{"compound": "orthorhombic ScVGe2(100) slab", "space_group": "Pmn2_1", "system": "3.7 Å film", "method": "PBEsol", "E_vac − EF [eV]": 4.21}
{"compound": "anti-NiAs-type NbN(11-20) slab", "system": "4.5 Å film", "method": "vdW-DF-cx", "E_vac − EF [eV]": 3.74, "observed": "NbN (phase not stated): work function = 3.92 eV"}
{"compound": "Mo4SSeTe6", "system": "neutral molybdenum vacancy (next to 2 Mo, 1 S and 5 Te) in a sheet, 24-atom cell", "method": "PBEsol", "E_vac − EF [eV]": 4.82}
{"compound": "tetragonal MnSnGe(100) slab", "space_group": "P4/nmm", "system": "4.3 Å film", "method": "PBE", "remark": "not the ground state", "E_vac − EF [eV]": 4.24}
{"compound": "orthorhombic Sc2Ta2GaAs(110) slab", "space_group": "F222", "system": "6.8 Å film", "method": "r2SCAN", "E_vac − EF [eV]": 3.54}
{"compound": "FeB-type TiSi(100) slab", "system": "9.8 Å film", "method": "LDA", "E_vac − EF [eV]": 3.27}
{"compound": "Ge2BiSbTe5", "space_group": "Cm", "system": "(010) surface, 9.1 Å film", "method": "PBEsol", "remark": "doubtful", "E_vac − EF [eV]": 4.60}
{"compound": "HfSnS2Se2", "space_group": "Pm", "system": "sheet, 2 layers", "method": "LDA", "remark": "doubtful", "E_vac − EF [eV]": 6.03}
{"compound": "trigonal Pt2Ga3(0001) slab", "space_group": "P-3m1", "system": "21.0 Å film", "method": "PBE", "E_vac − EF [eV]": 4.37}
{"compound": "tetragonal Fe2CoMn(110) slab", "space_group": "P4/mmm", "system": "5.9 Å film", "method": "r2SCAN", "E_vac − EF [eV]": 4.78}
{"compound": "tetragonal AgCuSn(001) slab", "space_group": "I4/mmm", "system": "19.2 Å film", "method": "LDA", "E_vac − EF [eV]": 4.69}
{"compound": "3R-NbS2", "system": "nanosheet, 2 layers", "method": "r²SCAN+D3(BJ)", "E_vac − EF [eV]": 6.25}
{"compound": "monoclinic CaSb2(010) slab", "space_group": "P2_1/m", "system": "10.7 Å film", "method": "PBE+D3(BJ)", "E_vac − EF [eV]": 3.99}
{"compound": "TiCl3", "system": "nanosheet", "method": "PBE", "E_vac − EF [eV]": 5.17}
{"compound": "α-Ta2C(10-10) slab", "system": "8.0 Å film", "method": "r2SCAN", "E_vac − EF [eV]": 3.75}
{"compound": "Nb2CO", "space_group": "R-3m", "system": "(10-10) surface, 4.6 Å film", "method": "PBE", "E_vac − EF [eV]": 4.31}